amorphous SiO2 with 4.1 OH per nm², reaction [C4H10O3P]* + Mo(cht)(CO)3 → [C4H10O3P]Mo(cht)(CO)2* + CO (Mo(cht)(CO)3 = tricarbonyl(cycloheptatriene)molybdenum) at a full inhibitor layer of butylphosphonic acid (bound by BuPO3H2 + OH* → PC4H10O3* + H2O; 3.4 per nm²), 1.45 nm² cell / rev-vdW-DF2//r2SCAN+rVV10 (remark: not checked against measurements; a spectator ligand has slipped on or left its metal; an unconfirmed saddle; one patch of a glass that a learned potential made; the slab has a lower form) / E_TS relative to the separated reactants 1.24 eV / E_TS − E_IS, with the adsorbed state as initial state (IS) 1.93 eV
bare (0001) face of ruthenium, reaction Hf(NMe2)4 → C8H23HfN4* + H* (by C-H scission; Hf(NMe2)4 = tetrakis(dimethylamido)hafnium) at a full inhibitor layer of methanethiol (bound by MeSH → CH3S* + ½ H2; 6.3 per nm²), less one molecule per cell,, 1.57 nm² cell / optB88-vdW//r2SCAN+rVV10 (remark: not checked against measurements; the inhibitors move aside, over an unknown barrier) / E_TS relative to the separated reactants 0.10 eV / E_TS − E_IS, with the adsorbed state as initial state (IS) 0.64 eV / shift of the transition-state energy by the inhibitor, inhibited less uninhibited surface, each at its best site 2.82 eV / reaction energy with the products still adsorbed, referenced to the separated reactants -0.26 eV
hydrogenated amorphous silicon nitride (SiN:H) with 20% H (modelled as Si44N62H26), reaction Si-H + HBr → Si-Br + H2 of one molecule with one Si-H bond, at one 1.48 Å bond picked for a low transition state, with the attacked Si bonded to H at 1.48, N at 1.74, N at 1.75 and N at 1.78 Å, and the leaving H to 1 Si / PBE0-D3(BJ) on r2SCAN+rVV10 geometries (remark: barely checked against measurements; the glass is a bond-switching model; probably about 0.2 eV too low, to judge by coupled cluster on molecules) / saddle-point energy (isolated molecule + pristine glass taken as zero) 0.72 eV / ΔE‡ relative to the molecule's lowest minimum beside the bond 1.51 eV
amorphous Al₂O₃ surface bearing 7.2 OH groups per nm², reaction [C2H3O2]* + WF6 → F* + [C2H3O2]WF5* at a full inhibitor layer of acetic acid (bound by AcOH + OH* → C2H3O2* + H2O; 5.4 per nm²), 1.11 nm² cell / ωB97M-V//r2SCAN+rVV10 (remark: not checked against measurements; an unconfirmed saddle; one patch of a glass that a learned potential made; other bonds change too; the reference layer relaxed to a lower form; the slab has a lower form) / E_TS relative to the separated reactants 0.88 eV / E_TS − E_IS, with the adsorbed state as initial state (IS) 1.38 eV
bare (110) face of tungsten, reaction [C2H5O]* + MoCl5 → Cl* + [C2H5O]MoCl4 at a full inhibitor layer of ethanol (bound by EtOH → C2H5O* + ½ H2; 6.7 per nm²), 1.48 nm² cell / r2SCAN+rVV10 (remark: not checked against measurements; a lower path may exist; from a constrained structure, not a true saddle) / E_TS relative to the separated reactants -0.90 eV
GeO₂ glass, reaction Ge-O + HF → Ge-F + H-O of one molecule with one Ge-O bond, at one 1.75 Å bond picked as typical, with the attacked Ge bonded to 4 O, and the leaving O to 2 Ge at an angle of 132° to the bond / r2SCAN on r2SCAN+rVV10 geometries (remark: barely checked against measurements; a learned potential made the glass; other bonds change too; probably about 0.2 eV too low, to judge by coupled cluster on molecules; the attacked bond doesn't fully break) / saddle-point energy (isolated molecule + pristine glass taken as zero) 0.53 eV / ΔE‡ relative to the molecule's lowest minimum beside the bond 0.80 eV
amorphous Si3N4 with 4.3 F and 4.3 NH per nm², reaction N-H* + HfCp(NMe2)3 → N-Hf(C5H5)(NMe2)2* + HNMe2 (HfCp(NMe2)3 = (cyclopentadienyl)tris(dimethylamido)hafnium), 1.16 nm² cell / rev-vdW-DF2//r2SCAN+rVV10 (remark: r2SCAN+rVV10 missed its lab check on barriers; crowded by its periodic images; its edge-sharing tetrahedra may be unusually reactive; one patch of a glass that a learned potential made; other bonds change too; the slab has a lower form) / E_TS relative to the separated reactants -0.27 eV
amorphous hydrogenated silicon carbide (a-SiC:H) containing 42 at.% hydrogen (Si₄₀C₄₄H₆₀ model), reaction Si-H + NH3 → Si-NH2 + H2 of one molecule with one Si-H bond, lowest found in a search over such bonds / r2SCAN on r2SCAN+rVV10 geometries (remark: barely checked against measurements; the glass is a bond-switching model; probably about 0.2 eV too low, to judge by coupled cluster on molecules) / saddle-point energy (isolated molecule + pristine glass taken as zero) 1.30 eV
amorphous Ta2O5 with 4.7 OH per nm², reaction O-H* + MoOF4 → O-MoOF3* + HF, 1.27 nm² cell / HSE06-D3(BJ)//r2SCAN+rVV10 (remark: r2SCAN+rVV10 missed its lab check on barriers; a lower path may exist; a proton moves first, over the path's highest saddle; one patch of a glass that a learned potential made; the slab has a lower form) / transition-state energy (relative to the separated reactants, after a proton's move) -1.36 eV / transition-state energy of a proton's move on adsorption (relative to the separated reactants) -1.24 eV
bare (110) face of molybdenum, reaction [S]* + MoO2Cl2 → Cl* + [S]MoO2Cl* at a full inhibitor layer of hexanethiol (bound by HexSH → C6H13* + S* + ½ H2; 2.6 per nm²), 1.54 nm² cell / r2SCAN+rVV10 (remark: not checked against measurements; from a constrained structure, not a true saddle) / E_TS relative to the separated reactants -2.09 eV / E_TS − E_IS, with the adsorbed state as initial state (IS) 0.42 eV
hydrogen-terminated GaN(0001) surface, reaction SiH2(g) + H* → SiH3* (insertion in a surface bond) at a surface Ga atom, H on three top atoms in four, 1.05 nm² cell / ωB97M-V//r2SCAN+rVV10 (remark: not checked against measurements; a structure isn't fully relaxed) / E_TS relative to separated reactants -1.15 eV
amorphous TiO₂ surface bearing 4.1 OH groups per nm², reaction O-H* + Ru(tmm)(CO)3 → O-Ru(CO)3(tmm·H)* (Ru(tmm)(CO)3 = tricarbonyl(trimethylenemethane)ruthenium) at a full inhibitor layer of butylphosphonic acid (bound by BuPO3H2 + OH* → PC4H10O3* + H2O; 3.4 per nm²), 1.46 nm² cell / ωB97M-V//r2SCAN+rVV10 (remark: not checked against measurements; from a constrained structure, not a true saddle; one patch of a glass that a learned potential made) / E_TS relative to the separated reactants 5.43 eV / E_TS − E_IS, with the adsorbed state as initial state (IS) 6.22 eV
methylated silica glass (SiCOH) with three Si atoms for every two methyl groups (simulation cell Si₂₇C₁₈O₄₅H₅₄), reaction Si-CH3 + HCl → Si-Cl + CH4 of one molecule with one Si-CH3 bond, at one 1.84 Å bond picked as typical, with the attacked Si bonded to 3 O and 1 C, and the leaving C to 3 H and 1 Si at angles of 107°, 112° and 113° to the bond / r2SCAN+rVV10 (remark: barely checked against measurements; the glass is a bond-switching model; probably about 0.2 eV too low, to judge by coupled cluster on molecules) / saddle-point energy (isolated molecule + pristine glass taken as zero) 1.60 eV / ΔE‡ relative to the molecule's lowest minimum beside the bond 1.61 eV
bare (111) face of copper, reaction HfCl4 → HfCl3* + Cl* at a full inhibitor layer of ethanol (bound by EtOH → C2H5O* + ½ H2; 4.7 per nm²), 1.48 nm² cell / optB88-vdW//r2SCAN+rVV10 (remark: not checked against measurements; includes a rearrangement of the surface; the inhibitors move aside, over an unknown barrier; the top may be a constrained point on the way into the layer) / E_TS relative to the separated reactants -0.01 eV / shift of the transition-state energy by the inhibitor, inhibited less uninhibited surface, each at its best site 0.69 eV
Si₃₆N₂₂C₂₈H₅₄ model of a-SiCN:H at 39 at% H, reaction Si-H + HBr → Si-Br + H2 of one molecule with one Si-H bond, lowest found in a search over such bonds / r2SCAN on r2SCAN+rVV10 geometries (remark: barely checked against measurements; the glass is a bond-switching model; probably about 0.2 eV too low, to judge by coupled cluster on molecules) / saddle-point energy (isolated molecule + pristine glass taken as zero) 0.63 eV
amorphous HfAl2O5, reaction Al-O + NH3 → Al-NH2 + H-O of one molecule with one Al-O bond, at one 1.82 Å bond picked as typical, with the attacked Al bonded to 5 O, and the leaving O to 3 Al at angles of 98° and 132° to the bond / rev-vdW-DF2 on r2SCAN+rVV10 geometries (remark: barely checked against measurements; a learned potential made the glass; other bonds change too; probably about 0.2 eV too low, to judge by coupled cluster on molecules; the search is unsure in glasses with a metal; the attacked bond doesn't fully break) / saddle-point energy (isolated molecule + pristine glass taken as zero) 3.14 eV